DFT results

crystal; system; theory; remark; result
interstitial C at the asymmetric 61.9° grain boundary (1 -5 5)/(-7 -1 1) (Σ17) in bcc Mo; site ranked 48 of 64 from the most stable by a learned potential, 0.71 solute atoms per nm²; LAK + Landauer transport; the same calculation in r2SCAN missed its lab check on pure metals' clean boundaries; "increase in resistance-area product over the clean boundary 0.053 fΩ m²; ASR (area-specific resistance) 1.08 fΩ m²; R̄ (incident from (1 -5 5) grain) 54.3 %; R̄ (incident from (-7 -1 1) grain) 57.0 %; areal Landauer conductance 0.5162 ×10¹⁵ S/m²"
Mn substituting for Ru at the Σ3 (111)[1-10] symmetric tilt grain boundary in CsCl-type RuAl; 3.24 solute atoms per nm²; LDA + Landauer transport; "the same calculation in r2SCAN missed its lab check on pure metals' clean boundaries; the functionals differ widely on the added resistance; what a magnetic solute adds depends strongly on the functional; may not be converged"; "increase in resistance-area product over the clean boundary 0.040 fΩ m²; ASR (area-specific resistance) 1.53 fΩ m²; average reflection probability R 68.0 %; areal Landauer conductance 0.4436 ×10¹⁵ S/m²"